First-principles data

| compound | theory | remark | activation energy relative to the separately adsorbed reactants [eV] |
|---|---|---|---|
| CH3C(CH2)C(CH2)(CH3)O* + O* -> CH3C(CH)C(CH2)(CH3)O* + OH* on Ru (0001) | optB88-vdW//rev-vdW-DF2 | the same calculation in rev-vdW-DF2 missed its lab check | 1.62 |
| the reaction CHNC(CH3)NC* + O* → CNC(CH3)NC* + OH* on Rh(111) | r2SCAN+rVV10//rev-vdW-DF2 | the same calculation in rev-vdW-DF2 missed its lab check; the slab's lower magnetic state isn't used | 1.52 |
| MoOF4* + Al* -> MoOF3* + AlF* on Mo (110) | optB88-vdW//rev-vdW-DF2 | the same calculation in rev-vdW-DF2 missed its lab check | 0.19 |